Computed values

Q: What does RPA@r2SCAN give for TiNbAu [P-3m1]?
A: The E<sub>f</sub> is -0.24 eV atom⁻¹.

Q: What does r2SCAN+rVV10 give for Fe<sub>2</sub>Pd<sub>2</sub>Al [R-3m]?
A: The net magnetic moment μ is 1.24 μ_B/atom.